DFT results

RPBE run on a single Mn adatom on Cu(111) under 3% of biaxial tension (remark: not checked against measurements) finished: adatom migration barrier for hopping in the most favourable direction = 0.028 eV
DFT-PBEsol run on Fe adatom on Pt(111) (remark: the same calculation in r2SCAN+rVV10 missed its lab check on barriers) finished: adatom migration barrier for hopping in the most favourable direction = 0.225 eV
HSE06//r²SCAN+rVV10 run on Pd adatom on single-layer 1T-ZrS2 (remark: the same calculation in r2SCAN+rVV10 missed its lab check on barriers) finished: adatom migration barrier for hopping in the most favourable direction = 0.690 eV
RPBE run on isolated Ag adatom on strained Ti(0001) (in-plane ε_xx = ε_yy = −3%) (remark: not checked against measurements; a barrier under about 0.01 eV isn't resolved; the program warned about an electronic state; the clean slab's structure differs between functionals) finished: adatom migration barrier for hopping in the most favourable direction = 0.005 eV
rev-vdW-DF2 run on single Au adatom on monolayer h-BN under 3% of biaxial tension (remark: the same calculation in r2SCAN+rVV10 missed its lab check on barriers) finished: adatom migration barrier for hopping in the most favourable direction = 0.034 eV
r²SCAN+rVV10 in VASP run on a single Al adatom on Al(111) with Au in a quarter of its top layer (remark: not checked against measurements; the added element's arrangement is assumed) finished: adatom migration barrier for hopping in the most favourable direction = 0.219 eV
rev-vdW-DF2 run on lone phosphorus adatom on monolayer MoSe2 (remark: the same calculation in r2SCAN+rVV10 missed its lab check on barriers) finished: adatom migration barrier for hopping in the most favourable direction = 0.355 eV